{"formula": "SiGe3C4", "case": "sheet", "xc": "revTPSS", "remark": "doubtful: it includes the strain energy of another functional's geometry", "energy of mixing from SiC and GeC as such sheets [meV/atom]": 2.497}
{"formula": "ordered Si0.75Ge0.25C", "case": "nanosheet", "xc": "revTPSS", "remark": "doubtful: it includes the strain energy of another functional's geometry", "energy of mixing from SiC and GeC as such sheets [meV/atom]": 3.021}